Q: What does strained cells' stresses (r2SCAN) give for wurtz-stannite Li₂CdSnS₄?
A: The input longitudinal modulus for the AMSET calculation is 61 GPa.

Task: estimate the r2SCAN result for intermetallic Ca₅Al₂ (space group No. 166).
Answer: total magnetic moment per atom 0.0 μ_B/atom

Task: estimate the r2SCAN+rVV10 result for intermetallic Sr₃In₂ (space group No. 139).
Answer: enthalpy of formation -0.5 eV per atom

Task: estimate the HSE06 result for SrAl₂S₄ (strontium thioaluminate) (space group No. 66).
Answer: theoretical direct gap E_g^dir 5.02 eV